First-principles data

Q: What does r²SCAN ΔSCF give for an O atom (neighbours Zn at 1.95 Å (which has 5 O), Zn at 2.00 Å (4 O), In at 2.05 Å (6 O); 3.69 Å from the defect) at an O vacancy holding one H (charge -1; as H on metal; the missing O was bonded to 1 In and 2 Zn; nearest metals Zn at 1.9 Å, In at 2.2 Å, Zn at 2.4 Å, Ga at 3.0 Å and Zn at 3.5 Å) in amorphous InGaZnO₄ (a-InGaZnO₄) (remark: not checked against measurements; a learned potential made the glass; metals trap two of the electrons, and in HSE06 such forms are almost never as stable as charge +1; without the cell's charged background, about 0.2 eV higher per unit of positive charge)?
A: The oxygen 1s core-level binding energy minus its mean value in the film without defects is -1.09 eV.